First-principles data

With DFT-HSE06, we obtain for the v_{Ni} defect in H6 Mg2 Na2 Ni1 (Pnma) a (0/2+) CTL above the VBM of 0.02 eV and a (0/2+) CTL below the CBM of 2.58 eV.
With DFT-r2SCAN, we obtain for the (310) facet of Cr1 La2 O6 (C2/c) (terminated by O over 4 O, from the bulk band edges) an electron affinity (EA) of 4.50 eV.
With r2SCAN+rVV10, we obtain for the (10-10) surface of GaGeSb (P-3m1) (ending in half a plane of Ga over GeSb) a surface energy per unit area of 0.94 J/m².
Calculations on the (1-10) facet of Ba2 Cr1 Cu2 F12 (P-1) (terminated by F over F, F and Cu) with DFT-r2SCAN yield a mean tensile surface stress (τ11 + τ22)/2 of 1.0 N/m.
Calculations on a substitutionally disordered alloy of Ta2O4.833Se0.167 (C2/c) with DFT-HSE06 yield a theoretical Eg of 2.56 eV.
Calculations on diffusion of interstitial Pt in ordered zinc-blende In0.5Ga0.5As (neutral charge state) with DFT-r2SCAN yield a three-dimensional diffusion barrier of 0.67 eV.
With DFT-HSE06, we obtain for the (111) facet of Gd5 La3 O12 (I212121) (terminated by 3 O over 6 O, from the bulk band edges) an ionization potential (IP) of 6.20 eV.
With r2SCAN with HSE06 band edges, we obtain for the v_{S} defect in B1 S3 Tl3 (P21/m) (Wyckoff 4f, x = 0.25, y = 0.59, z = 0.18, most favourable chemical potentials for this defect) (remark: further charges may be stable) a ΔHf (EF = E_VBM + Eg/2) of 1.22 eV.